DFT results

Calculations on neutral Rh on the In site in Ir3RhIn4 (space group I4/mmm) (32-atom supercell, referenced to the pure elements) with HSE06 (remark: doubtful: it includes the strain energy of another functional's geometry) yield a formation energy of 1.35 eV.